Hg4TeSeS2 [Cm]
functional: SevenNet-l3i5 (machine-learned potential)
formation energy from the elements: -0.14 eV/atom

cubic SrF<sub>2</sub>
functional: GW (G0W0 from PBE)
calculated minimum direct band gap: 10.07 eV